{"formula": "Rh(111) surface under thermal ALD of Rh with [RhCl(PF3)2]2, HI and H2 supplied in turn", "case": "doses: 10 Pa for 2 s then 100 Pa for 10 s then 100 Pa for 10 s, with 5 s purges", "xc": "a mean-field microkinetic model on RPBE//rev-vdW-DF2 (worse than guessing on published processes)", "remark": "this model missed its lab check; unlimited, CVD-like growth from an endless supply of gas", "net growth per cycle of rhodium at a deposition temperature of 400 °C [atoms/nm²]": 15}